First-principles data

With r2SCAN+rVV10, we obtain for MoO2Cl2 adsorbed on a full inhibitor layer of butanethiol (bound by BuSH + OH* → C4H9S* + H2O; 3.8 per nm²) on OH-covered m-HfO2(-111) (terminal hydroxyls: 2.3 nm⁻², bridging hydroxyls: 2.3 nm⁻²) (1.31 nm² cell) (remark: not checked against measurements) a molecular ΔE_ads (negative for binding) of -1.24 eV.